Computed values

hybrid DFT (HSE06) gives tetragonal Rh4Ti (I4/mmm) (constrained to the CrRh4 lattice) a theoretical VBM–CBM gap of 0.00 eV. hybrid DFT (HSE06) predicts that tetragonal La2CdN2 (I4/mmm) has a theoretical VBM–CBM gap of 0.00 eV.